orthorhombic BaLaPd$_{2}$ (space group Pmmn, orthorhombic) was studied in r2SCAN+rVV10, where its magnetic moment equals 0.00 Bohr magnetons per atom.
Within r2SCAN+rVV10, orthorhombic Mg$_{2}$CdF$_{6}$ (space group Pbcn, orthorhombic) is found to have a shear modulus G of 36 GPa and a modulus of elasticity in tension of 93 GPa.
A (101) slab of tetragonal Rb$_{2}$TeCl$_{4}$ (space group I4/mmm, tetragonal) was studied in r2SCAN+rVV10, where its surface energy per unit area equals 0.15 J/m².
hexagonal barium monoselenide (space group P6$_{3}$/mmc, hexagonal) was studied in DFT-HSE06, where its calculated smallest direct gap equals 3.06 eV, its crystallographic density D$_{x}$ equals 4.88 g/cm³ and its energy relative to the most stable decomposition products equals 96 meV per atom. Measurements on BaSe (cubic, Fm-3m) find a density of 5.02 g/cm³ (298 K). Measurements on BaSe (phase not stated) find a smallest direct gap of 3.66 eV (2 K, at X).